DFT results

Within r2SCAN on r2SCAN+rVV10 geometries, an F atom (in F6Mo; bonded to Mo, and to Al of the surface; one of 4 alike) of reacted MoF6 (turned into F6MoO (with O from the slab, on Al)) on amorphous Al2O3 with 7.2 F atoms/nm² (surface concentration Γ = 0.90 nm⁻²) (remark: one small patch, and a learned potential made the glass; the surface is metastable, as it has a lower form; other products may be lower) is found to have a ground-state Bader charge of F of -0.71 e, a final-state Bader charge of F, including the core-hole charge of -0.02 e, a Bader electron gain ΔN of the adsorbate in response to core ionization (overestimates the transferred charge) of 0.22 and a highest minus lowest initial-state F 1s core-level shift (CLS) among like atoms of 0.64 eV.
F on O's site next to interstitial F in α-quartz SiO2 in P3221 (charge 0, atom: F with 1 Si at 1.59 Å, part of the defect, the lower in binding energy of 2 such) was studied in r2SCAN, where its ground-state Bader charge of F equals -0.87 e.